Computed values

We ran SevenNet-l3i5 (machine-learned potential) on ScPb₂TaO₆ (space group P4/mmm) (initial symmetry P4/mmm) and found that its formation energy is -2.33 eV atom⁻¹.

We ran DFT-PBE on Pb₂ZrTiO₆ (space group I4/m) and found that its unit cell dimension a is 5.727 Å, its unit-cell parameter c is 8.199 Å, its theoretical density is 8.021 g/cm3 and its average nearest-neighbor distance is 2.137 Å.

We ran PET-MAD-S 1.6 (machine-learned potential) on delafossite CuInO₂ ((101̄0) plane strained biaxially by +0.8%) and found that its E_strain is 1.414 meV/atom and its half-trace of the in-plane stress tensor (compression negative) is 2.066 GPa.

When Ge₃Si (space group P4̄m2) is calculated with DFT-PBE, the mean atomic volume is 23.0 Å³ per atom.

We ran DFT-PBEsol on Au2InScF6 (space group Fm-3m) and found that its density of states within about 0.2 eV of the Fermi energy is 0.349 states/eV per atom.

We ran DFT-PBE on simple cubic Bi and found that its density of states within about 0.2 eV of the Fermi energy is 0.577 states/eV per atom and its mean carrier speed at the Fermi energy is 16.39 10⁵ m/s.

We ran DFT-PBE on WRu₃O₈ (space group Cmmm) and found that its formation energy is -1.32 eV atom⁻¹.

We ran MACE-MPA-0 (machine-learned potential) on BaAl₂ZrO₆ (space group P4/mmm) and found that its formation energy is -2.96 eV atom⁻¹.